Calculated properties

1. orthorhombic CuGe2Te3 (space group No. 44): HSE06 calculated band-gap energy 0.00 eV
2. orthorhombic Zr2Zn2Sn (space group No. 65): vdW-DF3-opt1 electronic density of states near the Fermi level (within about 0.2 eV) 0.458 states/eV per atom
3. C54 titanium disilicide, -2.4% uniaxial strain along [100]: TM electronic density of states near the Fermi level (within about 0.2 eV) 0.362 states/eV per atom, strain energy per atom 9.289 meV atom⁻¹, uniaxial stress (tension positive) -8.834 GPa
4. Sc2AlN3 (space group Pmmm): LDA B0 237 GPa
5. tetragonal Ca3BeN2O (space group No. 123): r2SCAN mean atomic volume 14.2 Å3/atom
6. tetragonal Rh3ZnGa2 (space group No. 123): SCAN calculated band-gap energy 0.00 eV
7. orthorhombic In2Ga3Sb2As3 (space group No. 44): MACE-MPA-0 (machine-learned potential) elastic-constant Debye temperature TD 228.2 K
8. M'-type gadolinium tantalate, +2% biaxial strain in the (001) plane: PBEsol longest Gd–neighbour distance in the first coordination sphere 2.608 angstrom, ε⊥ (normal to the (001) plane) -1.398 %
9. orthorhombic TaNb2MoCo2 (space group No. 42): HSE06 E_form 0.07 eV/atom
10. Ba3Hf2PbO9 (space group P-3m1): LDA mean atomic volume 14.4 Å3/atom
11. orthorhombic NbMoS4 (space group No. 38): rVV10 electronic density of states near the Fermi level (within about 0.2 eV) 0.547 states/eV per atom
12. HfZrV2Ge2 (space group I4mm): MACE-MPA-0 (machine-learned potential) B0 143 GPa
13. GaInPSb (space group I212121): MACE-MPA-0 (machine-learned potential) mean atomic volume 28.0 Å3/atom
14. Cs3TlF4 (space group R3m): r2SCAN+D3(BJ)-ATM mean atomic volume 26.0 Å3/atom
15. Ag4ZnCuAl2 (space group Cmmm): HSE06 calculated band-gap energy 0.00 eV
16. rhombohedral Ti4CN3 (space group No. 166): PBEsol E_form -1.69 eV/atom